Simulation summary

Compound  Functional  Remark  Transition level above valence band (+1/0) [eV]  Transition level below conduction band (+1/0) [eV]  Transition level relative to the vacuum level (+1/0) [eV]  Transition level above valence band (0/-1) [eV]  Transition level below conduction band (0/-1) [eV]  Transition level relative to the vacuum level (0/-1) [eV]
Ni_W+V_Se defect complex in free-standing 2H-WSe₂ single layer  dielectric-dependent range-separated hybrid r²SCAN  such values missed their lab check  0.57  2.01  -5.20  1.61  0.97  -4.16